DFT results

compound; symmetry; system; functional; remark; result
Mg-Ti-Au compound Mg₂TiAu₃; P4/mmm; (101) slab, t_film = 9.1 Å; r²SCAN; -; "density of states within about 0.2 eV of the Fermi level 0.510 states/eV per atom; largest spin moment on one atom 1.003 μB"
Al₃GaSe₂S₂Te₂; P1; -; r²SCAN; -; formation energy -0.88 eV/atom
Al21SiP11As9; P3; -; r²SCAN; -; "lattice constant a 10.44 Å; lattice constant c 9.631 Å"
Eu-Zn-Sn compound EuZn₂Sn₂; P4/nmm; (100) slab, t_film = 9.1 Å; HSE; -; computed band gap 0.00 eV
Sr3FeSn2O9; P-3m1; -; r2SCAN+rVV10; -; "density of states within about 0.4 eV of the Fermi level 0.092 states/eV per atom; spin polarisation near the Fermi level 99.13 %; largest spin moment on one atom 3.415 μB"
Ca-Pd-Ag compound Ca₃Pd₂Ag; P4/mmm; -; GGA-PBEsol; without LO-TO splitting; highest zone-center phonon 235 cm-1
Ti-W-Al compound Ti₂WAl; P4/mmm; (110) slab, t_film = 4.6 Å; r²SCAN; -; surface energy 2.35 J/m2
Y-Cu-Zn compound Y₃Cu₄Zn₂; C2/m; (110) slab, t_film = 11.6 Å; HISS; doubtful: it includes the strain energy of another functional's geometry; surface energy 1.27 J/m2
TaV7Cr2Mn2; I4mm; -; PET-OMat-S (machine-learned potential); -; formation energy -0.13 eV/atom
AuBi; P63/mmc; (10-10) surface, 15.9 Å film; PET-OMat-S (machine-learned potential); -; surface energy 0.34 J/m2
Mg-Y-Ni compound MgY₂Ni; P4/mmm; neutral Mg self-interstitial, calculated in a cell of 32 atoms; r²SCAN; -; density of states within about 0.4 eV of the Fermi level 0.675 states/eV per atom
In₅P₂AsSb₂(100) surface; Imm2; t_film = 4.4 Å; HISS; -; electron affinity 3.48 eV